| compound | symmetry | case | theory | volume [Å³/atom] |
|---|---|---|---|---|
| ordered Hf0.75Zr0.25O2 | P-4m2, #115 | at 6 GPa | DFT-r2SCAN | 10.7 |